First-principles data

- LiSbTiSnO6 (R3): WC (remark: doubtful: it includes the strain energy of another functional's geometry) ΔH$_f$ -2.00 eV atom⁻¹
- LuReNiAl (F-43m): vdW-DF (remark: doubtful: it includes the strain energy of another functional's geometry) ΔH$_f$ -0.05 eV atom⁻¹
- GeSiN$_2$O (Cm), (010) surface plane, t$_{film}$ = 4.5 Å: PBE+D3 ionisation energy 6.29 eV
- AlAg (R$\bar{3}$m), (11$\bar{2}$0) surface plane, t$_{film}$ = 10.4 Å: EAM (force field) surface energy γ 1.13 J/m2
- Mn3Se2Te (P-3m1): GGA-PBEsol largest atomic spin magnetic moment 3.985 Bohr magnetons
- HfMg$_4$N$_4$ (P$\bar{4}$3m), O on the N site, 1 out of 16: revTPSS (remark: doubtful: it includes the strain energy of another functional's geometry) substitutional energy -1.86 eV
- gallium selenide (GaSe), neutral antisite Ga on the Se sublattice in a sheet, 36-atom cell, Se-rich growth conditions: GGA-PBEsol formation energy E$_f$ 4.21 eV
- r-boron nitride: rev-vdW-DF2 lattice constant a 2.513 Å, c-axis lattice parameter 9.740 Å, crystal density 2.321 g/cc, average distance from each atom to its closest neighbor 1.451 Å, mean interlayer spacing ⟨d⟩ 3.247 Å; vs measured: a = 2.504, c = 10 Å (r-BN, 298 K, X-ray structural analysis), density 2.25 g/cm³ (rhombohedral)